| Crystal | System | Theory | Remark | Result |
|---|---|---|---|---|
| bare monoclinic WO3(001) | etch step *W + *OH + HCl(g) → *W-Cl + H2O(g) (HCl turning OH into H2O; once the site has reacted with 1 HCl), 1.08 nm² cell | r2SCAN+rVV10 | not checked against measurements; a better way to the gas may need less; no saddle was found; the barrier from the intact adsorbed state is unknown | overall barrier (largest rise from any state to a later one, desorption included) 2.30 eV |
| otherwise H-covered Si(001)-2×1 | reaction GeCl3* + H* → GeCl2* + HCl(g) (elimination from an adsorbed fragment; the group's Cl leaves with the other site's H) at the two atoms of one dimer (Si-GeCl3 and Si-H), 2.36 nm² cell | HSE06-D3(BJ)//r2SCAN+rVV10 | not checked against measurements; the path ends above the lowest product, and the step's own rise may be far lower; the path's product lies well above the lowest; the saddle may be that of another motion | overall barrier (largest rise from any state to a later one, desorption included) 3.09 eV |
| hydroxylated m-HfO2(-111), OH_t = 2.3 nm⁻² and OH_br = 2.3 nm⁻² (t = terminal, br = bridging) | reaction O-H* + Sb(OEt)3 → O-Sb(OEt)2* + EtOH (first ligand exchange), 1.31 nm² cell | ωB97M-V//r2SCAN+rVV10 | r2SCAN+rVV10 missed its lab check on barriers; other bonds change too; the path ends above the lowest product, and the step's own rise may be far lower; the saddle may be that of another motion | overall barrier (largest rise from any state to a later one, desorption included) 1.30 eV |
| hydrogen diffusion toward the stepped Rh(211) surface from below | 1.4 H atoms/nm², from its most stable site up to 2.15 Å deep to that on the surface | r2SCAN+rVV10 on rescaled rev-vdW-DF2 geometries | the same calculation in rev-vdW-DF2 missed its lab check; the slab may have a lower magnetic state | overall barrier (without zero-point energy) 0.07 eV |
| fluorinated wurtzite ZnO (10-10) surface with an F coverage of 11.9 nm⁻² | ligand transfer F* + CH3COCl → Cl* + CH3COF, which hands Cl to a top Zn atom (originally bonded to 4 F and 1 O), 1.34 nm² cell | RPBE//r2SCAN+rVV10 | r2SCAN+rVV10 missed its lab check on barriers; a higher saddle may lie on the way; a more strongly bound state lies off this path; the barrier may be largely the molecule's release from another site; the surface is metastable, as it has a lower form | overall barrier (largest rise from any state to a later one, desorption included) 1.16 eV |
| fluorinated α-Al2O3(0001), with 15.3 F per nm² | ligand transfer F* + Si(CH3)3(OCH3) → OCH3* + SiF(CH3)3, which hands OCH3 to a top Al atom (originally bonded to 3 O and 3 F), 1.37 nm² cell | ωB97M-V//r2SCAN+rVV10 | r2SCAN+rVV10 missed its lab check on barriers; a surface atom is also pulled from its site; the product has a lower form | overall barrier (largest rise from any state to a later one, desorption included) 2.89 eV |
| β-Ga2O3(010), hydroxylated, terminal OH 5.8 nm⁻², bridging OH 5.8 nm⁻² | reaction O-H* + ZrCp(NMe2)3 → O-Zr(C5H5)(NMe2)2* + HNMe2 (first ligand exchange), 1.37 nm² cell | RPBE//r2SCAN+rVV10 | r2SCAN+rVV10 missed its lab check on barriers; a barrierless path may exist; a lower path may exist; the path ends above the lowest product, and the step's own rise may be far lower | overall barrier (largest rise from any state to a later one, desorption included) 1.46 eV |
| InF3(01-12) | ligand transfer F* + AlCl(CH3)2 → Cl* + AlF(CH3)2, which hands Cl to a top In atom (originally bonded to 6 F; already with 1 Cl in place of as many F), 1.17 nm² cell | RPBE//r2SCAN+rVV10 | r2SCAN+rVV10 missed its lab check on barriers; a barrierless path may exist; a higher saddle may lie on the way; a lower path may exist; a more strongly bound state lies off this path; other bonds change too; the barrier may be largely the molecule's release from another site | overall barrier (largest rise from any state to a later one, desorption included) 1.89 eV |